RPA on RPBE's orbitals, for r2SCAN's lowest face predicts that Ta3ZrC4 in I4/mmm, no. 139 has a surface energy γ (RPA) of 2.06 J m-2.
RPA on RPBE's orbitals, for r2SCAN's lowest face predicts that V7Ge in Pm-3, no. 200 has a surface energy γ (RPA) of 2.69 J m-2.
RPA on RPBE's orbitals, for r2SCAN+rVV10's lowest face predicts that GaNbZr in I4/mmm, no. 139 has a surface energy γ (RPA) of 1.88 J m-2.
RPA on RPBE's orbitals, for r2SCAN's lowest face predicts that Al2Ru2CaB in P4/mmm, no. 123 has a surface energy γ (RPA) of 1.33 J m-2.
RPA on RPBE's orbitals, for r2SCAN's lowest face predicts that InCuNi2 in Fm-3m, no. 225 has a surface energy γ (RPA) of 1.64 J m-2.
RPA on RPBE's orbitals, for r2SCAN's lowest face predicts that GaCoCe in C2/m, no. 12 has a surface energy γ (RPA) of 1.38 J m-2.
RPA on RPBE's orbitals, for r2SCAN's lowest face predicts that Ti2ZrHfAs2 in I4mm, no. 107 has a surface energy γ (RPA) of 1.90 J m-2.
RPA on RPBE's orbitals, for r2SCAN's lowest face predicts that rock-salt lanthanum phosphide in Fm-3m, no. 225 has a surface energy γ (RPA) of 0.81 J m-2.
RPA on RPBE's orbitals, for r2SCAN's lowest face predicts that gallium antimonate in Cmmm, no. 65 has a surface energy γ (RPA) of 0.67 J m-2.
RPA on RPBE's orbitals, for r2SCAN's lowest face gives Nb3HfC4 in Pm-3m, no. 221 a surface energy γ (RPA) of 1.93 J m-2.
RPA on RPBE's orbitals, for r2SCAN+rVV10's lowest face predicts that cubic BaSnO3 in Pm-3m has a surface energy γ (RPA) of 1.34 J m-2.
RPA on RPBE's orbitals, for r2SCAN's lowest face gives In2Ru in P4/mmm, no. 123 a surface energy γ (RPA) of 1.33 J m-2.
RPA on RPBE's orbitals, for r2SCAN's lowest face gives Cu2Hf in I4/mmm, no. 139 a surface energy γ (RPA) of 1.79 J m-2.
RPA on RPBE's orbitals, for r2SCAN's lowest face predicts that GaZn3Sr in I4mm, no. 107 has a surface energy γ (RPA) of 0.93 J m-2.
RPA on RPBE's orbitals, for r2SCAN+rVV10's lowest face predicts that B1 quicklime has a surface energy γ (RPA) of 0.84 J m-2.
RPA on RPBE's orbitals, for r2SCAN+rVV10's lowest face gives Nb2HfC2 in R-3m, no. 166 a surface energy γ (RPA) of 2.46 J m-2.
RPA on RPBE's orbitals, for r2SCAN+rVV10's lowest face predicts that ZrNbN2 in P4/mmm has a surface energy γ (RPA) of 1.69 J m-2.
RPA on RPBE's orbitals, for r2SCAN's lowest face predicts that Al3ZnZr2 in R-3m, no. 166 has a surface energy γ (RPA) of 1.85 J m-2.
RPA on RPBE's orbitals, for r2SCAN's lowest face gives PrRbO2 in R-3m, no. 166 a surface energy γ (RPA) of 0.67 J m-2.
RPA on RPBE's orbitals, for r2SCAN+rVV10's lowest face predicts that LiN2 in P63/mmc, no. 194 has a surface energy γ (RPA) of 0.46 J m-2.
RPA on RPBE's orbitals, for r2SCAN's lowest face gives YScO2 in R-3m a surface energy γ (RPA) of 1.00 J m-2.
RPA on RPBE's orbitals, for r2SCAN+rVV10's lowest face gives lithia in Fm-3m, no. 225 a surface energy γ (RPA) of 0.63 J m-2.
RPA on RPBE's orbitals, for r2SCAN's lowest face predicts that La2IrGa in Amm2 has a surface energy γ (RPA) of 0.94 J m-2.
RPA on RPBE's orbitals, for r2SCAN's lowest face gives AuGa2 in Fm-3m a surface energy γ (RPA) of 1.00 J m-2.
RPA on RPBE's orbitals, for r2SCAN's lowest face predicts that TaAu in P4/mmm has a surface energy γ (RPA) of 2.16 J m-2.
RPA on RPBE's orbitals, for r2SCAN+rVV10's lowest face predicts that MoTaTi in C2/m, no. 12 has a surface energy γ (RPA) of 2.64 J m-2.
RPA on RPBE's orbitals, for r2SCAN's lowest face predicts that Zr3ScSb2 in I4mm, no. 107 has a surface energy γ (RPA) of 1.22 J m-2.
RPA on RPBE's orbitals, for r2SCAN's lowest face predicts that Sr2Rh2Zn in Immm has a surface energy γ (RPA) of 0.88 J m-2.
RPA on RPBE's orbitals, for r2SCAN's lowest face predicts that BeZnGe2N4 in I-4, no. 82 has a surface energy γ (RPA) of 2.24 J m-2.
RPA on RPBE's orbitals, for r2SCAN's lowest face predicts that Li3NiGa in R3m has a surface energy γ (RPA) of 0.68 J m-2.
RPA on RPBE's orbitals, for r2SCAN+rVV10's lowest face predicts that GaHf2Sb3 in P-4m2, no. 115 has a surface energy γ (RPA) of 1.05 J m-2.
RPA on RPBE's orbitals, for r2SCAN's lowest face gives Al4NiY2Ge2 in I4/mmm, no. 139 a surface energy γ (RPA) of 1.33 J m-2.